Computed values

An H atom (of a hydroxyl; nearest O at 1.033 and 1.51 Å; its O has Ga at 1.86 Å (which has 4 O), Ga at 1.90 Å (4 O)) at interstitial H (charge +1; as a hydroxyl; nearest metals Ga at 2.3 Å, Ga at 2.3 Å, Zn at 2.5 Å, In at 2.9 Å and In at 3.0 Å) in amorphous InGaZnO4 of low density (5.53 g/cm³) was studied in HSE06 on r²SCAN geometries (remark: such values missed their lab check, which had only other elements; a learned potential made the glass; includes a lasting rearrangement of the glass), where its quadrupole coupling C_Q of ²H equals 0.125 MHz and its field-gradient asymmetry η equals 0.28.